First-principles data

According to GW (G0W0@PBE), a (001) film of Tl2ZrBr6 (around 12 Å in thickness, indices relative to the ordered structure's axes, outermost Br exchanged for I) has a calculated minimum vertical band gap of 4.404 eV. At the HISS level, a (110) slab of TaPd (space group P4/mmm, no. 123) (9.8 Å slab) shows a calculated band-gap energy of 0.00 eV. According to MS-B86bl, Sb substituting for Ir (next to 3 Ir and 7 Si) in Ir4Si5 (space group P21/m) (1 in 16) has an electronic DOS in a window of about ±0.4 eV centered on the Fermi energy of 0.201 states/eV per atom. According to AM05, K2TeI4 (space group I4/mmm, no. 139) has an effective mass of electrons of 0.49 mₑ. According to GGA-PBEsol, a neutral S vacancy defect (next to 1 Bi, 2 In and 1 Zn) in ZnBiInS4 (space group Imma, no. 74) (28 atoms per supercell, pure elements as reference) has a defect formation enthalpy ΔH_f of 1.74 eV. According to HSE06, U3As4 (space group I-43d, no. 220) has an electronic DOS in a window of about ±0.4 eV centered on the Fermi energy of 0.376 states/eV per atom, a degree of spin polarisation around E_F of 83.92 % and a largest on-site spin moment of 2.008 μ_B. Measurements on U3As4 (I-43d) find an ordered moment of 1.71 μB (Th3P4 type, for U). According to GGA-PBEsol, a (101) slab of ThP2S6 (space group P42/m, no. 84) (11.3 Å slab) has a CBM depth below vacuum of 4.43 eV. According to GGA-PBEsol, RbO3 (space group P21/c, no. 14) has an electronic DOS in a window of about ±0.4 eV centered on the Fermi energy of 0.631 states/eV per atom. According to LDA, CoGa2Al6 (space group Immm, no. 71) (remark: doubtful: it includes the strain energy of another functional's geometry) has a formation energy of -0.19 eV per atom. At the HSEsol level, a neutral Ba vacancy defect (13-fold site) in Ba4Ag2Ga (space group R-3m, no. 166) (simulation box of 28 atoms) shows an electronic DOS in a window of about ±0.4 eV centered on the Fermi energy of 0.722 states/eV per atom. At the r²SCAN level, LaScCo2GeSi (space group Imm2, no. 44) shows a compression modulus of 66 GPa. At the HSE06 level, a Ge atom occupying a Sn lattice site in Rh2In2Sn (space group P4/mbm, no. 127) (1 in every 6 substituted) shows an electronic DOS in a window of about ±0.4 eV centered on the Fermi energy of 0.335 states/eV per atom. According to LDA, a (001) slab of HfFeGe (space group P4/nmm, no. 129) (12.4 Å slab) (remark: doubtful: it includes the strain energy of another functional's geometry) has a γ_surf of 1.22 J/m^2. According to PBEsol+DMFT, a Ti atom occupying a Cr lattice site in WMoCrC3 (space group P-6, no. 174) (1 in every 6 substituted) has a largest lasting magnetic moment of any d shell in the paramagnetic regime of 0.156 μ_B and a largest instantaneous d-shell moment m_inst of 1.855 μ_B. According to GGA-PBEsol, a Pd atom occupying a Pt lattice site (site 2 of 3) in La3Pt4 (space group R-3, no. 148) (1 in every 16 substituted) has an energy of substitution of 0.41 eV. At the HSE06+BSE level, NaHCl2 (space group Pnnm, no. 58) shows a 589 nm refractive index with excitonic contributions included of 1.766.